Computed values

adlayer of acac on Al/Cu-terminated θ-CuAl2(101), 1.41 nm² cell, acac: acetylacetonate | rev-vdW-DF2 (remark: not checked against measurements; the surface itself rearranges) | mean formation energy per adsorbate (4.3 per nm², against CH4(g), H2O(g) and H2(g)): 4.14 eV
C5H5 adsorbed on Rh(100), surface cell area 1.16 nm² | RPBE//rev-vdW-DF2 (remark: not checked against measurements; a forced packing, past saturation) | mean formation energy per adsorbate (4.3 per nm², against CH4(g) and H2(g)): 6.55 eV
an adlayer of CH3O on Al/Cu-terminated η2-CuAl(001) (axes b < c < a), 1.23 nm² cell | r2SCAN+rVV10//rev-vdW-DF2 (remark: not checked against measurements) | mean formation energy per adsorbate (0.8 per nm², against CH4(g), H2O(g) and H2(g)): -0.27 eV
I adlayer on the mixed Al/Ru-terminated RuAl(110) surface, surface cell area 1.01 nm² | RPBE//rev-vdW-DF2 (remark: not checked against measurements) | mean formation energy per adsorbate (1.0 per nm², against I2(g)): -1.67 eV | mean formation energy per adsorbate (2.0 per nm², against I2(g)): -1.72 eV | mean formation energy per adsorbate (3.0 per nm², against I2(g)): -1.68 eV | mean formation energy per adsorbate (3.9 per nm², against I2(g)): -1.66 eV | mean formation energy per adsorbate (4.9 per nm², against I2(g)): -1.53 eV | mean formation energy per adsorbate (5.9 per nm², against I2(g)): -1.42 eV
atomic O adlayer on Al-terminated NiAl(100), surface cell area 1.0 nm² | RPBE//rev-vdW-DF2 (remark: not checked against measurements; the surface itself rearranges; may be far too high, as forms that rebuild the surface were set aside) | mean formation energy per adsorbate (8.0 per nm², against O2(g)): -4.14 eV